First-principles data

KSrY(BO3)2 (space group No. 11); r²SCAN shifted to the HSE06 gap; refractive index at 589 nm for light polarized at 31° to a: 1.67; refractive index n along [010] at λ = 589 nm: 1.73; n(589 nm) at 46° from c: 1.73
CsCuPS4 (space group I4/mcm); r²SCAN+rVV10 shifted to the HSE06 gap; refractive index for 589 nm light polarised normal to the c axis: 1.88; nc(589 nm): 2.73
Li2SeO4·H2O (space group P21); r²SCAN shifted to the HSE06 gap; refractive index at 589 nm for light polarized at 44° to a: 1.56; n(589 nm) at 26° from c: 1.58; refractive index n along [010] at λ = 589 nm: 1.58
Li2Ba2BiP (space group P-6m2); r²SCAN shifted to the HSE06 gap + spin-orbit coupling; refractive index for 589 nm light polarised normal to the c axis: 3.48; nc(589 nm): 3.97
Gd2W2O7 (space group I41/a); r²SCAN+U shifted to the HSE06 gap; refractive index for 589 nm light polarised normal to the c axis: 2.12; nc(589 nm): 2.02
GeOF2 (space group No. 52); r²SCAN+rVV10 shifted to the HSE06 gap; a-axis refractive index at 589 nm: 1.51; refractive index n along [010] at λ = 589 nm: 1.52; nc(589 nm): 1.50
Li2SrPaCl8 (space group No. 65); r²SCAN+rVV10 shifted to the HSE06 gap; a-axis refractive index at 589 nm: 1.66; refractive index n along [010] at λ = 589 nm: 1.71; nc(589 nm): 1.69
Ca3Y2UAs6 (space group C2/m); r²SCAN shifted to the HSE06 gap + spin-orbit coupling; n(589 nm) at 38° from c: 3.85; refractive index n along [010] at λ = 589 nm: 4.03; refractive index at 589 nm for light polarized at 19° to a: 4.07
Tl2CdSnTe4 (space group No. 121); r²SCAN+rVV10 shifted to the HSE06 gap; refractive index for 589 nm light polarised normal to the c axis: 3.96; nc(589 nm): 4.97
magnesium tellurite (MgTeO3) (space group No. 62); r²SCAN shifted to the HSE06 gap; a-axis refractive index at 589 nm: 1.95; refractive index n along [010] at λ = 589 nm: 2.03; nc(589 nm): 1.96
SrLaMnWO6 (space group No. 82); r²SCAN+U shifted to the HSE06 gap; refractive index for 589 nm light polarised normal to the c axis: 2.34; nc(589 nm): 2.46
CoGeTe3 (space group No. 148); r²SCAN+rVV10 shifted to the HSE06 gap; refractive index for 589 nm light polarised normal to the c axis: 5.07; nc(589 nm): 3.73
Na2CeSbTe4 (space group No. 10); r²SCAN+rVV10 shifted to the HSE06 gap; index of refraction at 589 nm almost perpendicular to the ab-plane: 2.99; refractive index at 589 nm for light polarized at 3° to a: 3.35; refractive index n along [010] at λ = 589 nm: 3.42
YAlS3 (space group No. 148); r²SCAN shifted to the HSE06 gap; refractive index for 589 nm light polarised normal to the c axis: 2.61; nc(589 nm): 2.62
Ac2GeAt2 (space group R-3m); r²SCAN shifted to the HSE06 gap + spin-orbit coupling; refractive index for 589 nm light polarised normal to the c axis: 2.29; nc(589 nm): 3.04
TlAlI4 (space group P21/c); r²SCAN+rVV10 shifted to the HSE06 gap; refractive index n along [010] at λ = 589 nm: 2.16; n(589 nm) at 27° from c: 2.16; refractive index at 589 nm for light polarized at 20° to a: 2.18
SrFeO2I (space group No. 12); r²SCAN+U shifted to the HSE06 gap; n(589 nm) at 4° from c: 1.92; 589 nm refractive index along an indicatrix axis inclined at 39° to b: 2.03; refractive index at 589 nm for light polarized at 39° to a: 2.05
TiBrCl (space group No. 31); r²SCAN+U+rVV10 shifted to the HSE06 gap; a-axis refractive index at 589 nm: 2.04; refractive index n along [010] at λ = 589 nm: 2.07; nc(589 nm): 1.89
Ag3SbSe3 (space group P21/c); r²SCAN shifted to the HSE06 gap; n(589 nm) at 15° from c: 3.77; refractive index at 589 nm for light polarized at 11° to a: 3.90; refractive index n along [010] at λ = 589 nm: 4.05
Ba4TiSn3Si12O36 (space group P312); r²SCAN shifted to the HSE06 gap; refractive index for 589 nm light polarised normal to the c axis: 1.67; nc(589 nm): 1.66
Ba2CmTaO6 (space group No. 148); r²SCAN shifted to the HSE06 gap; refractive index for 589 nm light polarised normal to the c axis: 2.09; nc(589 nm): 2.07
FeTiSbO6 (space group No. 163); r²SCAN+U shifted to the HSE06 gap; refractive index for 589 nm light polarised normal to the c axis: 2.36; nc(589 nm): 2.27
Y2GeCl2 (space group No. 166); r²SCAN+rVV10 shifted to the HSE06 gap; refractive index for 589 nm light polarised normal to the c axis: 2.04; nc(589 nm): 3.21
KFeAs (space group No. 129); r²SCAN+rVV10 shifted to the HSE06 gap; refractive index for 589 nm light polarised normal to the c axis: 4.84; nc(589 nm): 2.91
Y2Br2F (space group No. 12); r²SCAN+rVV10 shifted to the HSE06 gap; refractive index n along [010] at λ = 589 nm: 1.62; refractive index at 589 nm for light polarized at 23° to a: 1.94; n(589 nm) at 60° from c: 2.59
cerium iodosulfide (CeSI) (space group No. 61); r²SCAN+rVV10 shifted to the HSE06 gap; a-axis refractive index at 589 nm: 2.35; refractive index n along [010] at λ = 589 nm: 2.29; nc(589 nm): 2.37
Mo2OF8 (space group No. 12); r²SCAN+U+rVV10 shifted to the HSE06 gap; n(589 nm) at 20° from c: 1.50; refractive index at 589 nm for light polarized at 21° to a: 1.77; refractive index n along [010] at λ = 589 nm: 1.79
C18H17NO4 (space group No. 4); r²SCAN+rVV10 shifted to the HSE06 gap; n(589 nm) at 42° from c: 1.76; refractive index at 589 nm for light polarized at 44° to a: 1.87; refractive index n along [010] at λ = 589 nm: 2.02
C14H10ClP (space group No. 4); r²SCAN+rVV10 shifted to the HSE06 gap; n(589 nm) at 44° from c: 1.86; refractive index n along [010] at λ = 589 nm: 1.91; refractive index at 589 nm for light polarized at 25° to a: 2.04
C12H13N3O (space group No. 2); r²SCAN+rVV10 shifted to the HSE06 gap; n(589 nm) at 43° from c: 1.52; refractive index at 589 nm for light polarized at 45° to a: 1.87; n(589 nm) at 49° from c: 1.99
HfTaO3N (space group P21); r²SCAN shifted to the HSE06 gap; n(589 nm) at 20° from c: 2.37; refractive index at 589 nm for light polarized at 11° to a: 2.42; refractive index n along [010] at λ = 589 nm: 2.49
K2Tl2SnBr6 (space group No. 12); r²SCAN+rVV10 shifted to the HSE06 gap; refractive index at 589 nm for light polarized at 32° to a: 2.04; refractive index n along [010] at λ = 589 nm: 2.15; n(589 nm) at 52° from c: 2.17